Computed values

Q: What does DFT (r2SCAN) give for Ca₃Cu₄Zn₄ (I4̄3m)?
A: The bulk modulus is 67 GPa.